We ran GGA-PBEsol on AgCuI2 (P-4m2, tetragonal) and found that its highest Γ-point phonon frequency of the simulation cell is 144.1 cm⁻¹.
We ran RPBE on a free-standing 2D crystal of vanadium(III) chloride and found that its highest Γ-point phonon frequency of the simulation cell is 344.6 cm⁻¹ and its maximum spin magnetic moment on a single atom is 1.998 Bohr magnetons.
We ran PET-OMat-S (machine-learned potential) on Cl8K4MnNa2 (I4/mmm, tetragonal) and found that its highest Γ-point phonon frequency of the simulation cell is 195.8 cm⁻¹ and its E_mix (ref. Na6MnCl8 and K6MnCl8, both Fm-3m) is 29.09 meV/atom.
When potassium cadmium trichloride (Pm-3m, cubic) is calculated with GGA-PBEsol, the highest Γ-point phonon frequency of the simulation cell is 307.1 cm⁻¹.
When Si3Ge (P-4m2) is calculated with PW91, the highest Γ-point phonon frequency of the simulation cell is 477.4 cm⁻¹ and the mixing enthalpy (reference states: Ge and Si, both in space group Fd-3m) is 18.46 meV/atom.
When ordered Hf0.5Zr0.5O2 (I41/a, tetragonal) is calculated with r2SCAN meta-GGA, the highest Γ-point phonon frequency of the simulation cell is 718.8 cm⁻¹ and the E_mix (ref. HfO2 and ZrO2, both P42/nmc) is 0.855 meV/atom.
When HgTe (F-43m) is calculated with optB88-vdW, the highest Γ-point phonon frequency of the simulation cell is 122.1 cm⁻¹.
When BaH3NSe6Sr (P-62c, hexagonal) is calculated with GGA-PBE, the highest Γ-point phonon frequency of the simulation cell is 2259 cm⁻¹.
We ran GGA-PBE on CuRh3 (Pm-3m) and found that its highest Γ-point phonon frequency of the simulation cell is 217.9 cm⁻¹ and its mixing enthalpy (reference states: Rh and Cu, both in space group Fm-3m) is 101.7 meV/atom.
When HfTiV2O8 (C222) is calculated with PET-OMat-S (machine-learned potential), the highest Γ-point phonon frequency of the simulation cell is 794.1 cm⁻¹.
We ran GGA-PBE on O4SnTi (Pmn21, orthorhombic) and found that its highest Γ-point phonon frequency of the simulation cell is 742.1 cm⁻¹.
When Cu2SeSO8 (Amm2) is calculated with SevenNet-0 (machine-learned potential), the highest Γ-point phonon frequency of the simulation cell is 955.7 cm⁻¹.
When Al6As5P (Cm, monoclinic) is calculated with GFN1-xTB (tight binding), the highest Γ-point phonon frequency of the simulation cell is 403.2 cm⁻¹ and the E_mix (ref. AlP and AlAs, both F-43m) is -15.20 meV/atom.
We ran GGA-PBE on ordered RbCl0.5Br0.5 (P4/mmm, tetragonal) and found that its highest Γ-point phonon frequency of the simulation cell is 95.37 cm⁻¹.
We ran GGA-PBE on SnSi2O6 (C2) and found that its highest Γ-point phonon frequency of the simulation cell is 1057 cm⁻¹ and its E_mix (ref. SiO2 and SnO2, both P3121) is 11.66 meV/atom.
We ran MACE-MPA-0 (machine-learned potential) on Sr4Ti2NbSnO12 (I4/mmm) and found that its highest Γ-point phonon frequency of the simulation cell is 722.5 cm⁻¹ and its E_mix (ref. Sr2TiSnO6 and Sr2TiNbO6, both P4/mmm) is -15.47 meV/atom.
We ran GGA-PBEsol on yttrium chloride (P63/m, hexagonal) and found that its highest Γ-point phonon frequency of the simulation cell is 268.0 cm⁻¹.
When Cd4TeSe3 (P-43m) is calculated with GGA-PBE, the highest Γ-point phonon frequency of the simulation cell is 163.8 cm⁻¹ and the E_mix (ref. CdSe and CdTe, both F-43m) is 10.84 meV/atom.
We ran MACE-MPA-0 (machine-learned potential) on BaSrZr2O6 (Imm2) and found that its highest Γ-point phonon frequency of the simulation cell is 740.9 cm⁻¹ and its E_mix (ref. SrZrO3 and BaZrO3, both Imma) is 9.136 meV/atom.
We ran PET-MAD-S 1.6 (machine-learned potential) on rubidium tetrafluoroaluminate (P4/mbm, tetragonal) and found that its highest Γ-point phonon frequency of the simulation cell is 675.8 cm⁻¹.
When ordered Sc0.5In0.5N (P4/mmm, tetragonal) is calculated with r2SCAN meta-GGA, the highest Γ-point phonon frequency of the simulation cell is 526.4 cm⁻¹ and the E_mix (ref. ScN and InN, both Fm-3m) is 62.60 meV/atom.
We ran GGA-PBEsol on AlAs (C2/m) and found that its highest Γ-point phonon frequency of the simulation cell is 393.6 cm⁻¹.
We ran r2SCAN meta-GGA on ordered SrTe0.5S0.5 (P4/mmm, tetragonal) and found that its highest Γ-point phonon frequency of the simulation cell is 168.9 cm⁻¹ and its E_mix (ref. SrTe and SrS, both Fm-3m) is 105.2 meV/atom.
We ran PET-OMat-S (machine-learned potential) on C3Ge (P-4m2, tetragonal) and found that its highest Γ-point phonon frequency of the simulation cell is 991.8 cm⁻¹.
When ordered Mg0.75Zn0.25F2 (Immm, orthorhombic) is calculated with r2SCAN meta-GGA, the highest Γ-point phonon frequency of the simulation cell is 524.0 cm⁻¹ and the E_mix (ref. MgF2 and ZnF2, both P42/mnm) is 1.328 meV/atom.
When ordered WSe0.5S1.5 (Cm, monoclinic) is calculated with GFN1-xTB (tight binding), the highest Γ-point phonon frequency of the simulation cell is 432.8 cm⁻¹ and the E_mix (ref. WS2 and WSe2, both R3m) is -15.69 meV/atom.
When ordered ZnSn0.5Ge0.5P2 (I-4, tetragonal) is calculated with CHGNet 0.3.0 (machine-learned potential), the highest Γ-point phonon frequency of the simulation cell is 267.0 cm⁻¹ and the E_mix (ref. ZnSnP2 and ZnGeP2, both I-42d) is -4.005 meV/atom.
When I4La3O4Y (I4mm, tetragonal) is calculated with PBE+D3(BJ), the highest Γ-point phonon frequency of the simulation cell is 523.9 cm⁻¹, the E_mix (ref. LaOI and YOI, both P4/nmm) is 9.613 meV/atom, the hole conductivity effective mass (directional harmonic mean) is 0.640 m_0, the Hill shear modulus is 23.14 GPa, the Hill-averaged Young's modulus is 56.25 GPa and the Poisson's ratio (Hill) is 0.215.
We ran PET-OMat-S (machine-learned potential) on Al8CuPt3Ta4 (Immm, orthorhombic) and found that its highest Γ-point phonon frequency of the simulation cell is 315.6 cm⁻¹.
We ran r2SCAN+rVV10 on ordered Sb2Se1.5S0.5Te (Pm, monoclinic) and found that its highest Γ-point phonon frequency of the simulation cell is 252.7 cm⁻¹ and its E_mix (ref. Sb2Se2Te and Sb2S2Te, both R-3m) is -2.445 meV/atom.
When rock-salt barium sulfide is calculated with PET-MAD-S 1.6 (machine-learned potential), the highest Γ-point phonon frequency of the simulation cell is 180.0 cm⁻¹.
We ran SevenNet-0 (machine-learned potential) on PbSiCSn (Cm) and found that its highest Γ-point phonon frequency of the simulation cell is 818.2 cm⁻¹.